Calculations on Mg1 O4 Zn1 Zr1 (Imma) with r²SCAN yield a splitting of the top two valence bands of 0.00 eV.
Calculations on Zr3Pd2Cu (P4/mmm) with r²SCAN yield a Cu quadrupolar coupling constant C_Q (absolute value) of 8.59 MHz and a Cu NQR frequency ν_NQR (highest line) of 4.30 MHz.
With r²SCAN+U, we obtain for Cs1 O7 P2 Ti1 (P2_1/c) a conduction-band density-of-states effective mass of 4.8 m_e, an effective density of states in the conduction band at room temperature of 2.6e+20 cm⁻³, an energy separation to the next conduction band of the same spin of 0.00 eV, an energy offset to the CBM of the other spin channel of 0.66 eV, a hole effective mass of 21 m_e and a hole density-of-states effective mass of 13 m_e.
With r²SCAN, we obtain for Cu2 Y3 (Cmmm) a stiffness matrix element C44 of 10.9 GPa, a stiffness matrix element C55 of 29.4 GPa and a stiffness matrix element C66 of 32.5 GPa.
With r²SCAN, we obtain for La2RhSi (Amm2) a bare intraband plasma frequency ħω_p of 2.96 eV, a lowest of the three principal unscreened plasma energies of 2.14 eV, a lowest volume plasmon energy E_p of 12.53 eV, an absorptance averaged over the solar spectrum in the opaque limit of 44 %, a visible light transmittance of a 10 nm film of 23 % and a spectral extent of optical hyperbolicity of 0.00 eV.
With r²SCAN+rVV10, we obtain for orthorhombic HgO a stiffness matrix element C44 of 9.9 GPa, a stiffness matrix element C55 of 12.2 GPa and a stiffness matrix element C66 of 12.4 GPa.
With r²SCAN+rVV10, we obtain for C18H18N2O6 (P-1) an average net Bader charge per C atom of 0.40 e, an average net Bader charge per H atom of 0.16 e, an average net Bader charge per O atom of -1.22 e and an average net Bader charge per N atom of -1.33 e.
With r²SCAN+U shifted to the HSE06 gap, we obtain for ludwigite-type Ni5SnO4(BO3)2 (Pnma) a zero-frequency electronic refractive index of 1.93, a high-frequency dielectric constant of 3.74, a refractive index n (λ = 589 nm) of 1.97, an optical birefringence (λ → ∞) of 0.043, a Δn at 589 nm of 0.047 and a V_d of 37.